DFT results

At the HISS+SOC level, the (010) facet of fergusonite LuNbO4 [C2/c, no. 15] (10.8 Å thin film) shows a calculated bandgap energy of 5.85 eV. According to HSEsol, the (010) facet of monoclinic SnSi6C [Cm, no. 8] (5.5 Å thin film) has a calculated bandgap energy of 0.35 eV. At the mBEEF level, a (100) film of AgCu7 (about 7 Å thick, with Rh for the outermost Ag) shows a calculated bandgap energy of 0.00 eV. At the HISS level, the (11-20) facet of hexagonal YCuP [P-6m2, no. 187] (9.7 Å thin film) shows a calculated bandgap energy of 0.00 eV. At the DFT-HSE06 level, the (11-20) facet of rhombohedral ScZrP2 [R-3m, no. 166] (5.5 Å thin film) shows a calculated bandgap energy of 0.00 eV. According to DFT-PBEsol, Sc4AsS3 [I4/mmm] has a calculated bandgap energy of 0.00 eV. According to rev-vdW-DF2, the (10-10) facet of trigonal Au3CuIn2Sn6 [P-3m1, no. 164] (7.6 Å thin film) has a calculated bandgap energy of 0.00 eV. At the DFT (LDA) level, the (010) facet of monoclinic CoCrP2 [P2_1/m, no. 11] (9.2 Å thin film) shows a calculated bandgap energy of 0.00 eV. According to HSE03, a sheet of Mn2CoO6 [P-31m] (2 layers) (remark: doubtful) has a calculated bandgap energy of 2.34 eV. At the DFT (LDA) level, ZnIn2S4 [Cm] (remark: doubtful: the gap is so narrow that the bands may be crossed or inverted) shows a calculated bandgap energy of 0.14 eV. In the lab, ZnIn2S4 (phase not stated) shows a band gap of 2.3 eV. According to MS1, trigonal Be3Zn2CdSe3Te3 [P31m, no. 157] has a calculated bandgap energy of 1.79 eV. According to HISS, tetragonal NbRu3Co2Al4 [P4mm, no. 99] has a calculated bandgap energy of 0.00 eV.